DFT results

HSE06 on r2SCAN geometries run on amorphous In-Ga-O with In:Ga = 1:2, H atom (neighbours Ga at 1.57 Å (which has 4 O); nearest O at 2.60 and 2.63 Å) at an O vacancy holding two H (charge +2; as one H on metal and a hydroxyl; the missing O was bonded to 3 Ga; nearest metals Ga at 1.8 Å, Ga at 2.3 Å, Ga at 2.7 Å, Ga at 3.0 Å and Ga at 3.0 Å) (remark: such values missed their lab check, which had only other elements; a learned potential made the glass) finished: C_Q (e²qQ/h) of ²H = 0.074 MHz, asymmetry ηQ of the quadrupole coupling tensor = 0.09
LAK on r2SCAN geometries run on amorphous Ga-Zn-O with Ga:Zn = 1:5, H atom (of a hydroxyl; nearest O at 1.003 and 1.69 Å; its O has Zn at 1.92 Å (which has 4 O), Zn at 2.08 Å (5 O), Zn at 2.09 Å (4 O)) at interstitial H (charge +1; as a hydroxyl; nearest metals Zn at 2.5 Å, Zn at 2.6 Å, Zn at 2.6 Å, Zn at 2.7 Å and Zn at 2.7 Å) (remark: such values missed their lab check, which had only other elements; a learned potential made the glass; includes a lasting rearrangement of the glass) finished: C_Q (e²qQ/h) of ²H = 0.185 MHz, asymmetry ηQ of the quadrupole coupling tensor = 0.04